{"formula": "bixbyite indium sesquioxide", "sg": "Ia-3", "case": "substitutional iron on the indium site, charge 0, spin 5/2, on the In site with 6 O at a mean 2.19 Å, about C2 symmetry, nucleus: In with 6 O at 2.13 to 2.24 Å, 3.82 Å from the atom with the most spin, mean of 2 alike", "xc": "r2SCAN on HSE06 geometries", "quadrupole coupling eQVzz/h of ¹¹⁵In [MHz]": 140, "net spin on the atom (in its Voronoi cell) [electrons]": 0.003}